First-principles data

formula	space group	case	method	remark	binding energy (neutral pair from neutral constituents, positive means attraction) [eV]
HfO2	Pca21	Si on Hf's site next to Sr on Hf's site	hybrid DFT (HSE06)	the host may rearrange around Si_Hf–Sr_Hf(0)	1.75